aqueous cleavage of the Si-O bond of Si(OH)-O at a corner of the cube Si8O12, whose other corners bear H (a cluster model of SiO2) by water (helped by H3PO4), 3 further explicit waters, etchant at 1 mol/L, associative path; LC-ωPBE-D3(BJ)/SMD//B3LYP-D4 (remark: this method missed its lab check); complexation free energy at 25 °C (reactant complex minus separated reactants): 6.7 kJ/mol; ΔG(INT) vs. separated reactants (adduct, 25 °C): 82.5 kJ/mol; free-energy change from the separated reactants to the second transition state (Si–O bond scission accompanied by hydrogen transfer) at 25 °C: 91.1 kJ/mol; G(product complex) − G(separated reactants) at 25 °C: 22.3 kJ/mol
uncovered (110) face of molybdenum, band of the in-plane vibration of H bonded to three Mo (the lower in wavenumber of 2 such; one mode per cell) at the reacting site after the step SiHMe3 → SiMe3* + H*, 1.1 nm² cell; rev-vdW-DF2 (remark: not checked against measurements; the product may have lower forms); IR intensity per cell with the field normal to the surface: 0.0 km/mol
amorphous oxide of Ga and Zn in the atomic ratio 2:1, O atom (bonded to 2 Ga and 1 Zn; 2.73 Å from the defect) at an O vacancy holding one H (charge +1; as H on metal; the missing O was bonded to 2 Ga and 1 Zn; nearest metals Ga at 1.8 Å, Zn at 2.1 Å, Ga at 2.7 Å, Ga at 3.6 Å and Ga at 3.6 Å); LAK on r2SCAN geometries (remark: such values missed their lab check; a learned potential made the glass); ¹⁷O NMR quadrupolar coupling parameter C_Q: 5.02 MHz
MgO (Fm-3m), complex of Na at the Mg position and Li at the Mg position (NaMg–LiMg), charge 0, spin 1, about C2v symmetry, nucleus: Mg with 6 O at 2.03 to 2.13 Å, 2.03 Å from the atom with the most spin, mean of 2 alike; PBEsol on HSE06 geometries (remark: HSE06, which gave the structure, may spread the hole too far); C_Q(²⁵Mg): -4.47 MHz; atomic spin population (Voronoi partitioning): -0.002 electrons